DFT results

tetragonal AgGa<sub>3</sub>As<sub>2</sub>Se<sub>2</sub> (space group P-4m2) by AFQMC on cohesion (with the RPA's size correction) => cohesive energy from auxiliary-field quantum Monte Carlo 3.335 eV/atom, relative correlation contribution to the cohesive energy 47 %
Ba2PCl (space group R-3m) by AFQMC on cohesion (with the RPA's size correction) => cohesive energy from auxiliary-field quantum Monte Carlo 4.09 eV/atom, relative correlation contribution to the cohesive energy 32 %
tetragonal Ba<sub>2</sub>AgInO<sub>4</sub> (space group P4/mmm) by AFQMC on cohesion (with the RPA's size correction) => cohesive energy from auxiliary-field quantum Monte Carlo 4.56 eV/atom, relative correlation contribution to the cohesive energy 43.7 %
orthorhombic In<sub>4</sub>AsP<sub>3</sub> (space group Amm2) by AFQMC on cohesion (with the RPA's size correction) => cohesive energy from auxiliary-field quantum Monte Carlo 3.32 eV/atom, relative correlation contribution to the cohesive energy 49 %
monoclinic AgZnGaS<sub>3</sub> (space group Cm) by AFQMC on cohesion (with the RPA's size correction) => cohesive energy from auxiliary-field quantum Monte Carlo 3.47 eV/atom, relative correlation contribution to the cohesive energy 42 %
CsNbN2 (space group Fd-3m) by AFQMC on cohesion (with the RPA's size correction) => cohesive energy from auxiliary-field quantum Monte Carlo 5.32 eV/atom, relative correlation contribution to the cohesive energy 53 %
orthorhombic Sr<sub>2</sub>PtO<sub>3</sub> (space group Immm) by AFQMC on cohesion (with the RPA's size correction) => cohesive energy from auxiliary-field quantum Monte Carlo 5.17 eV/atom, relative correlation contribution to the cohesive energy 42 %
wurtz-stannite Li<sub>2</sub>CdGeO<sub>4</sub> by AFQMC on cohesion (with the RPA's size correction) => cohesive energy from auxiliary-field quantum Monte Carlo 4.406 eV/atom, relative correlation contribution to the cohesive energy 38 %
rhombohedral MgPtO<sub>3</sub> (space group R-3) by AFQMC on cohesion (with the RPA's size correction) => cohesive energy from auxiliary-field quantum Monte Carlo 4.697 eV/atom, relative correlation contribution to the cohesive energy 51 %
trigonal BaSr<sub>2</sub>Br<sub>6</sub> (space group P-31m) by AFQMC on cohesion (with the RPA's size correction) => cohesive energy from auxiliary-field quantum Monte Carlo 3.962 eV/atom, relative correlation contribution to the cohesive energy 21 %
cubic Mg<sub>3</sub>SbN (space group Pm-3m) by AFQMC on cohesion (with the RPA's size correction) => cohesive energy from auxiliary-field quantum Monte Carlo 3.28 eV/atom, relative correlation contribution to the cohesive energy 49.2 %
PbCl2-type barium chlorobromide by AFQMC on cohesion (with the RPA's size correction) => cohesive energy from auxiliary-field quantum Monte Carlo 4.278 eV/atom, relative correlation contribution to the cohesive energy 23 %